With rev-vdW-DF2, we obtain for interstitial boron just below the tungsten (110) surface (1.8 B atoms/nm², lowest-energy site within 2.15 Å below the surface) a B vibrational frequency (lowest of three modes, frozen lattice) of 587 cm-1, an intermediate frequency among the three frozen-host vibrational modes of the boron atom of 599 cm-1 and a wavenumber ν̃ of the highest of three localised boron vibrations in a static lattice of 895 cm-1.
Calculations on the B in-diffusion saddle point for the mixed Al–Ru termination of RuAl(110) (B coverage 1.3 atoms/nm², between the most stable surface site and the most stable subsurface site up to 2.15 Å deep) with rev-vdW-DF2 yield a smaller of the two boron normal-mode frequencies transverse to the reaction path with the host immobilized of 579 cm-1 and a ν_⊥(B) (higher of two modes perpendicular to the path, fixed host) of 705 cm-1.